Computed values

[PBE] SiGe7 (Amm2, no. 38), uniaxial [010] strain of +2% (remark: without LO-TO splitting): highest zone-center phonon = 365 cm⁻¹